substrate-free ZrO<sub>2</sub> film 5 cation layers thick, cut parallel to the (-111) plane of the monoclinic P21/c crystal, each surface carrying 3 added NH<sub>3</sub> per 44 Å² by r2SCAN+rVV10 (remark: not checked against measurements) → mean effective coordination number CN_eff for cation plane 1 from the top surface and its counterpart from the bottom surface 6.6, mean effective coordination number CN_eff for cation plane 2 from the top surface and its counterpart from the bottom surface 6.7, mean effective coordination number CN_eff for cation plane 3 from the top surface and its counterpart from the bottom surface 6.7
Ta<sub>2</sub>O<sub>5</sub> (amorphous), reaction Ta-O + H2O → Ta-OH + H-O of one molecule with one Ta-O bond, for one representative 2.05 Å Ta–O bond, attacked Ta coordinated by 6 O, leaving O by 3 Ta, at 108° and 124° to the breaking bond by PBE0-D3(BJ) on r2SCAN+rVV10 geometries (remark: a learned potential made the glass) → calculated band gap at Γ of the host cell before the molecule is added 5.52 eV, calculated band gap E<sub>g</sub> of the simulation cell (Γ point, pre-reactive complex) 5.44 eV
amorphous phase of In-Ga-Zn-O with 1:3:6 cation stoichiometry, Zn atom (bonded to 4 O; 2.76 Å from the defect) at an O vacancy holding two H (charge 0; as two H on metals; the missing O was bonded to 1 Ga and 3 Zn; nearest metals Ga at 1.9 Å, Zn at 2.0 Å, Zn at 2.0 Å, Zn at 2.3 Å and Ga at 3.4 Å) by r2SCAN meta-GGA (remark: not checked against measurements; a learned potential made the glass; with the core hole its sign may differ) → Zn 1s BE shift (initial state only) vs. mean Zn BE of the defect-free film 0.44 eV, initial-state Zn 1s core-level binding energy shift relative to the same atom in the defect-free structure 0.15 eV
gas-phase reaction SiH<sub>2</sub>Cl<sub>2</sub> + N<sub>2</sub>H<sub>4</sub> → SiH<sub>2</sub>ClNHNH<sub>2</sub> + HCl by r2SCAN-D4//ωB97X-D3(BJ) → enthalpy of reaction at 298 K 26.8 kJ/mol
the second transition state in the aqueous cleavage of the Si-Cl bond of SiH2(SiH3)-Cl (a cluster model of silicon after a halogen's etch) by acid hydrolysis with H3O⁺, 3 further explicit waters, etchant at 1 mol/L, associative path; at this point: Si-Cl breaks and H transfer by ωB97M-V/SMD//B3LYP-D4 → Si-Cl WBO (bond to leaving group) 0.19, intrinsic atomic orbital (IAO) charge on the Si center 0.76 e, leaving-chlorine IAO charge -0.66 e
amorphous HfO<sub>2</sub> with 6.7 OH per 100 Å² of surface, tetrakis(ethylmethylamido)hafnium adsorbed on a full inhibitor layer of aniline (bound by aniline + OH* → C6H6N* + H2O; 4.2 per nm²), less one molecule per cell,, in-plane cell area 1.19 nm², pressure of the gas 10 Pa by transition-state theory on ωB97M-V//r2SCAN+rVV10 (remark: not checked against measurements; crowded by its periodic images; one patch of a glass that a learned potential made; with estimated vibrations) → log10 of the equilibrium fractional coverage by the intact molecule at 250 °C, ignoring reactions -6.2
Si<sub>2</sub>N<sub>2</sub>O (#36), complex of the O vacancy and a H interstitial, charge -1, C1 symmetry, local vibrational mode: the 2nd highest of 2, in a phonon gap by r2SCAN meta-GGA (remark: its lab check passed, but had no case like this) → harmonic vibrational wavenumber 818 cm-1, vibrational frequency in the harmonic approximation with a nearby nitrogen-14 atom replaced by nitrogen-15 809 cm-1
bixbyite In<sub>2</sub>O<sub>3</sub> (#206), As at the In position, In site with S<sub>6</sub> symmetry, charge state +2, free-carrier scattering neglected by HSE06 (partly with r2SCAN force constants) + T-matrix and Boltzmann transport (remark: the same calculation in r2SCAN missed its lab check on dopants that give free carriers; the defect's scattering is probably a little low) → defect density required to reduce the lattice thermal conductivity by 10% at 300 K 1.4e+20 cm⁻³
clean Rh(111), N atom (in C6H18N3Sn; bonded to 2 C and Sn) of reacted Sn(NMe2)4 (split into C6H18N3Sn (on Rh) and C2H6N (on Rh)), at a coverage of 1.01/nm² by RPBE ΔSCF on r2SCAN+rVV10 geometries (remark: its lab check passed, but had no case like this; other products may be lower; the hole is probably overscreened in this small cell; a charge-transfer final state, so the main line may lie higher) → binding energy E<sub>b</sub> of the nitrogen 1s level with respect to the Fermi energy after calibration to one experimental line 397.96 eV
In-doped wurtzite GaN with In on 33.3% of cation sites, fully relaxed, one Ga<sub>32</sub>In<sub>16</sub>N<sub>48</sub> SQS, uniform switching through the layered hexagonal (P6_3/mmc) structure by HSE06 on r2SCAN+rVV10 geometries → calculated energy band gap (at the transition state) 1.94 eV
a-Ga<sub>2</sub>O<sub>3</sub>, Ga atom (bonded to 5 O; 3.19 Å from the defect) at interstitial H (charge -1; as H on metal; nearest metals Ga at 1.6 Å, Ga at 2.8 Å, Ga at 2.9 Å, Ga at 3.0 Å and Ga at 3.2 Å) by LAK on r2SCAN geometries (remark: such values missed their lab check; a learned potential made the glass; usually not the lowest form at this charge) → nuclear quadrupole coupling constant C_Q of ⁷¹Ga -11.5 MHz
clean Ru(0001), H2O adsorbed on a full inhibitor layer of methoxytrimethylsilane (bound by SiMe3(OMe) → SiC4H11O* + ½ H2; 2.5 per nm²), A = 1.57 nm² per cell by r2SCAN+rVV10 (remark: includes a rearrangement of the surface; some of the layer's molecules broke further as it was packed) → minimum interatomic distance between O of the adsorbed molecule and Ru of the substrate surface 2.19 Å, minimum interatomic distance between H of the adsorbed molecule and O of the substrate surface 1.62 Å, total Bader charge of the adsorbed molecule 0.03 e
quartz (SiO<sub>2</sub>) (#154), complex of Hf at the Si position and an O self-interstitial, q = -2, point group C1 by RPBE at r2SCAN's lattice → O-Si bond distance at the defect site 1.700 Å
a-WO<sub>3</sub> surface (4.1 OH nm⁻²) representing the native oxide of tungsten, tetrakis(tert-butoxo)hafnium adsorbed, A = 1.46 nm² per cell by transition-state theory on HSE06-D3(BJ)//r2SCAN+rVV10 (remark: not checked against measurements; one patch of a glass that a learned potential made) → Arrhenius activation energy of molecular desorption at 250 °C 1.30 eV, log10 of the rate constant for non-dissociative desorption in s⁻¹ at 150 °C 5.3, log10 of the rate constant for non-dissociative desorption in s⁻¹ at 250 °C 8.3, log10 of the rate constant for non-dissociative desorption in s⁻¹ at 350 °C 10.3, log10 of the rate constant for non-dissociative desorption in s⁻¹ at 450 °C 11.8
Sn on the Si site at the (110) twin boundary in MnP-type NiSi, solute coverage of one atom per 0.68 nm² by r2SCAN meta-GGA (remark: not checked against measurements; the fracture surfaces are metastable) → ΔW<sub>sep</sub> per solute atom (Rice-Wang), solute at the most stable site of either fracture surface, negative for embrittlement -1.62 eV, solute-induced change in work of separation, with the solute at its most stable site on either fracture surface -0.38 J m⁻², E<sub>seg</sub>^FS (substitutional in bulk NiSi → lowest-energy site on either fracture surface, negative = bound) -1.74 eV
TiTaN<sub>2</sub> (#141), W at the Ti position, ordered alloy by r2SCAN meta-GGA → Bader charge on W 1.40 e, μ(W) 0.0 Bohr magnetons, relaxation volume 3.3 Å³, minimum W-N distance 2.17 Å, minimum W-Ta distance 2.74 Å
clean Mo(110), bis(cyclopentadienyl)dihydridomolybdenum adsorbed on a full inhibitor layer of aniline (bound by aniline → C6H6N* + ½ H2; 2.6 per nm²), A = 1.54 nm² per cell by transition-state theory on rev-vdW-DF2//r2SCAN+rVV10 (remark: not checked against measurements; with estimated vibrations) → Arrhenius activation energy of molecular desorption at 250 °C 0.57 eV, log10 of the rate constant for non-dissociative desorption in s⁻¹ at 150 °C 10.2, log10 of the rate constant for non-dissociative desorption in s⁻¹ at 250 °C 11.6, log10 of the rate constant for non-dissociative desorption in s⁻¹ at 350 °C 12.4
ordered Hf<sub>0.5</sub>Zr<sub>0.5</sub>O<sub>2</sub> (#7), Pt at the Hf position, net spin moment: 1 μB for charge -1, 0 μB for charge -2, metastable defect configuration for charge -1 by HISS (remark: the host also self-traps holes; from an extrapolated curve; such barriers missed their lab check, and real ones can be far lower) → hole capture barrier E<sub>b</sub> (classical, CCD, initial charge state q = -2) 0.57 eV
β-Si<sub>3</sub>N<sub>4</sub>(0001) surface terminated with 6.0 NH<sub>2</sub> and 6.0 NH per nm², band of the symmetric N-H stretch of weakly hydrogen-bonded NH2 bonded to Si (2 modes per cell) at the reacting site after the step N-H* + Hf(MeCp)2Me(OMe) → N-Hf(MeCp)2(OMe)* + CH4, in-plane cell area of 1.5 nm² by r2SCAN+rVV10 (remark: such values missed their lab check in r2SCAN+rVV10; the product may have lower forms; rough for a hydrogen-bonded group) → 0→1 transition wavenumber (Morse oscillator estimate) 3328 cm-1
the gas-phase ion-pair formation e⁻ + AlCl2(OEt) → AlCl(OEt)⁺ + Cl⁻ + e⁻ by r2SCAN-D4//ωB97X-D3(BJ) (remark: not checked against measurements) → 0 K thermochemical limit for the reaction 8.62 eV
manganese–bromine neutral-atom pair in isolation, lowest-lying state found, measured from the free-atom dissociation limit by scalar-relativistic Hartree-Fock (remark: not checked against measurements) → interaction energy ΔE<sub>int</sub> at 1.2 Å 51.00 eV, interaction energy ΔE<sub>int</sub> at 1.3 Å 33.83 eV, interaction energy ΔE<sub>int</sub> at 1.4 Å 22.55 eV, interaction energy ΔE<sub>int</sub> at 1.5 Å 14.95 eV, interaction energy ΔE<sub>int</sub> at 1.6 Å 9.386 eV, interaction energy ΔE<sub>int</sub> at 1.8 Å 2.325 eV
an O vacancy near the interface of amorphous Al2O3 on amorphous InGaZnO4, 6.6 Å into the amorphous InGaZnO4 from interface 2, at a site bonded to 2 Ga + 1 In + 1 Zn by TASK (remark: one site in one model; the glass itself may hold the carrier; includes a wider rearrangement of the stack; not converged with the cell's size; a lower structure may be missing; the same calculation in HSE06 missed its lab check) → trap energy E<sub>T</sub> − E<sub>V</sub> for the +2/0 transition, with respect to the a-InGaZnO<sub>4</sub> valence band 1.94 eV
germanium–ruthenium neutral-atom pair in isolation, lowest electronic state found, unrestricted calculation by scalar-relativistic r2SCAN → excess of α over β electrons at an interatomic distance of 0.8 Å 0.00, excess of α over β electrons at an interatomic distance of 0.9 Å 0.00, excess of α over β electrons at an interatomic distance of 1 Å 0.00, excess of α over β electrons at an interatomic distance of 1.1 Å 0.00, excess of α over β electrons at an interatomic distance of 1.2 Å 0.00, excess of α over β electrons at an interatomic distance of 1.3 Å 0.00
gaseous RuI, name: ruthenium monoiodide by ωB97M-V//ωB97X-D3(BJ) (remark: not checked against measurements; not a one-electron transition, so may not be a spectrum's first strong band; probably a little low, as the bonds to iodine come out too short) → anion vertical detachment energy 1.47 eV
Zr<sub>5</sub>Al<sub>3</sub>C (#193), r2SCAN-optimized geometry by r2SCAN with spin–orbit coupling + Boltzmann transport with a constant relaxation time (remark: the same calculation in r2SCAN missed its lab check on Hall coefficients for a constant mean free path; so anisotropic that a polycrystal's value can lie far from the mean) → low-field Hall coefficient R<sub>0</sub> for H ∥ a at T = 295 K -4.24 ×10⁻¹⁰ m³/C, low-field ordinary R<sub>H</sub> (295 K, H ∥ c) 11.7 ×10⁻¹⁰ m³/C, ordinary Hall coefficient R<sub>0</sub> in the weak-field limit at 295 K, averaged over directions (negative for electron-like carriers) 1.06 ×10⁻¹⁰ m³/C
reduced-density amorphous InGaZnO<sub>4</sub> (ρ = 5.53 g cm⁻³), O atom (bonded to 1 In, 1 Ga and 1 Zn; 3.11 Å from the defect) at an O vacancy holding one H (charge -1; as H on metal; the missing O was bonded to 1 In, 1 Ga and 2 Zn; nearest metals Ga at 1.9 Å, Zn at 2.0 Å, In at 2.2 Å, Zn at 2.7 Å and Ga at 3.5 Å) by LAK on r2SCAN geometries (remark: such values missed their lab check; a learned potential made the glass; it may ionize in a larger cell; metals trap two of the electrons, and in HSE06 such forms are almost never as stable as charge +1) → NQCC C_Q for ¹⁷O 4.68 MHz
clean Cu(111), reaction HfI4 → HfI3* + I* at a full inhibitor layer of acetylacetone (enol) (bound by Hacac → C5H7O2* + ½ H2; 2.7 per nm²), in-plane cell area 1.48 nm², pressure of the gas 10 Pa by transition-state theory on rev-vdW-DF2//r2SCAN+rVV10 (remark: not checked against measurements; from a constrained structure, not a true saddle; the inhibitors move aside, over an unknown barrier; the rate leaves out the wait in a deeper state, so may be far too fast; the top may be a constrained point on the way into the layer; with estimated vibrations) → log k (base 10, k in s⁻¹) for the surface reaction from the adsorbed state at 250 °C 8.9
second intermediate in the aqueous cleavage of the Ga-N bond of Ga(OH)2(H2O)-NHGa(OH)2(H2O) (a cluster model of GaN) by oxalic acid, 3 further explicit waters, etchant at 1 mol/L, a path on which the metal first binds the new group; at this point: with the bond whole and a new group other than water on the metal by ωB97M-V/SMD//B3LYP-D4 → Ga-N WBO (bond to leaving group) 0.56, intrinsic atomic orbital (IAO) charge on the Ga center 1.37 e, leaving-nitrogen IAO charge -0.95 e
Ir<sub>3</sub>Ta (#221), anti-phase boundary on the (111) plane, one half-crystal displaced by 1/2[1-10] relative to the other by r2SCAN meta-GGA (remark: this method missed its lab check) → planar fault energy 803 mJ/m²
amorphous Ga-Zn oxide (Ga:Zn = 1:5), Zn atom (neighbours O at 1.95, 1.96, 1.98 and 2.00 Å; nearest metal Zn at 2.75 Å; 4.33 Å from the defect) at an O vacancy (charge +1; the missing O was bonded to 1 Ga and 3 Zn; nearest metals Ga at 1.7 Å, Zn at 1.8 Å, Zn at 2.8 Å, Zn at 2.8 Å and Zn at 3.1 Å) by HSE06 on r2SCAN geometries (remark: not checked against measurements; a learned potential made the glass; the isotropic part lacks core polarization; this form is never the stable one in HSE06) → A<sub>iso</sub>(⁶⁷Zn) 11.4 MHz, principal value of A(⁶⁷Zn) with the smallest magnitude 10.4 MHz, intermediate-magnitude principal value of the ⁶⁷Zn hyperfine tensor 10.7 MHz, largest-magnitude ⁶⁷Zn A-tensor principal component 13.1 MHz
amorphous phase of In-Ga-Zn-O with 1:1:4 cation stoichiometry, Zn atom (bonded to 3 O; to 4 O without the defect; 1.72 Å from the defect) at an O vacancy (charge 0; the missing O was bonded to 1 In and 3 Zn; nearest metals Zn at 1.5 Å, Zn at 1.7 Å, In at 1.9 Å, Zn at 2.5 Å and Zn at 3.6 Å) by LAK on r2SCAN geometries (remark: such values missed their lab check; a learned potential made the glass) → QCC C_Q for Zn-67 14.4 MHz
lone iridium adatom at an A step on Ir(111) whose edge has aluminum in every second site by r2SCAN+rVV10 (remark: the adatom is metastable, as it's lower once it enters or rearranges the surface; the added element's arrangement is assumed) → distance to the nearest Ir atom at the step's foot 2.51 Å, net Bader charge at the bottom of the step -0.51 e, size of the Hirshfeld local spin moment at the step foot 0.00 Bohr magnetons